We ran HSE06 on neutral In on the Au site in Au3In4 (space group I-43d, no. 220) (28-atom cell, Au-rich growth conditions) (remark: doubtful: it includes the strain energy of another functional's geometry) and found that its defect formation energy is 1.1 eV.
When LaAuGaAl2(100) (space group Imm2, no. 44) (t_film = 6.5 Å) is calculated with PBEsol, the WF is 3.9 eV.
We ran PET-MAD-S 1.6 (machine-learned potential) on MgBe7C4 (space group P-43m, no. 215) and found that its atomic volume is 8 A^3/atom.
We ran HSE06 on a neutral Li interstitial in half-Heusler NbIrGe (space group F-43m) (24-atom cell, from the pure elements) (remark: doubtful: it includes the strain energy of another functional's geometry) and found that its defect formation energy is 0.4 eV.